ZnVTi2 (space group Cmmm)
functional: PBEsol
a-axis length: 4.408 Å
b: 4.409 Å
c-axis lattice parameter: 6.110 Å
ρ: 5.931 g/cc
average nearest-neighbor distance ⟨d_NN⟩: 2.660 Å
mean bond length at the V site for 8-fold coordination: 2.637 Å

ordered Mg0.75Zn0.25O (space group P3m1), +1.5% biaxial strain in the (0001) plane
functional: r2SCAN
a-axis length: 3.288 Å
c-axis lattice parameter: 10.28 Å
ρ: 3.489 g/cc
average nearest-neighbor distance ⟨d_NN⟩: 1.980 Å
minimum first-shell coordination distance d_min of O: 1.971 Å
longest O bond length in the first coordination shell: 1.996 Å